First-principles data

The (10-10) surface plane of Cu₂GaAlO₄ (space group P-3m1) was studied in r2SCAN, where its E_vac − E_VBM equals 4.9 eV. Ga₃Te₄ (space group P-43m) was studied in r2SCAN+rVV10, where its volume equals 31 Å³/atom.